DFT results

| Formula | Space group | Case | Theory | Remark | Result |
|---|---|---|---|---|---|
| PbSiGe2(11-20) surface | R3m | 12.7 Å film | r2SCAN+SOC | - | average DOS within approximately ±0.2 eV of the Fermi level 0.251 states/eV per atom |
| MoGe2 (molybdenum germanide) | - | (001)-oriented film, about 12 Å thick | PBEsol+SOC | - | average DOS within approximately ±0.2 eV of the Fermi level 0.674 states/eV per atom |
| intermetallic Mn2CoPd(110) surface | P4/mmm | 8.3 Å film | DFT-PBEsol | - | average DOS within approximately ±0.2 eV of the Fermi level 0.974 states/eV per atom; near-E_F spin polarization 25.54 %; largest local magnetic moment (spin contribution) 3.683 Bohr magnetons |
| Ti3CN2(10-10) surface | P-3m1 | 10.4 Å film | DFT-PBE | doubtful: the average over energy may be far from the value at the Fermi level itself, and can even change the other way | average DOS within approximately ±0.2 eV of the Fermi level 0.385 states/eV per atom |
| ReRu3 | P63/mmc | - | DFT-PBE | - | average DOS within approximately ±0.2 eV of the Fermi level 0.681 states/eV per atom |
| intermetallic WMo | Cmmm | - | DFT-r2SCAN | - | average DOS within approximately ±0.2 eV of the Fermi level 0.483 states/eV per atom; average electron speed at the Fermi level 7.994 10⁵ m/s |
| ZrTiSi2 (zirconium titanium silicide) | P21/m | - | DFT-r2SCAN | - | average DOS within approximately ±0.2 eV of the Fermi level 0.271 states/eV per atom |
| intermetallic TaAl(11-20) surface | P-6m2 | 5.9 Å film | DFT-r2SCAN | - | average DOS within approximately ±0.2 eV of the Fermi level 0.639 states/eV per atom |
| Ti2CSi | Pmn21 | (100) surface, 4.5 Å film | DFT-PBEsol | - | average DOS within approximately ±0.2 eV of the Fermi level 0.728 states/eV per atom |
| HfTaB2 (hafnium tantalum boride) | P4/mmm | (110)-oriented surface, 9.3 Å film | DFT-r2SCAN | - | average DOS within approximately ±0.2 eV of the Fermi level 0.541 states/eV per atom |
| Al | - | (0001)-oriented film, about 12 Å thick, with Co for the outermost Al | DFT-r2SCAN | doubtful | average DOS within approximately ±0.2 eV of the Fermi level 0.527 states/eV per atom |
| intermetallic TiNbRu4Al2(11-20) surface | R-3m | 10.7 Å film | DFT-PBEsol | doubtful | average DOS within approximately ±0.2 eV of the Fermi level 0.486 states/eV per atom |
| MoCrC2 | P-3m1 | (10-10) surface, 7.3 Å film | rev-vdW-DF2 | doubtful | average DOS within approximately ±0.2 eV of the Fermi level 0.544 states/eV per atom |
| Sn2TeS2Se | Cm | sheet, 1 layer | DFT (LDA) | - | average DOS within approximately ±0.2 eV of the Fermi level 0.209 states/eV per atom |
| Cu | - | (001)-oriented film, about 11 Å thick, with Pd for the outermost Cu | DFT-PBE | - | average DOS within approximately ±0.2 eV of the Fermi level 0.520 states/eV per atom |
| NaCl-type LaP(001) surface | - | 12.0 Å film | LDA+SOC | doubtful | average DOS within approximately ±0.2 eV of the Fermi level 0.059 states/eV per atom |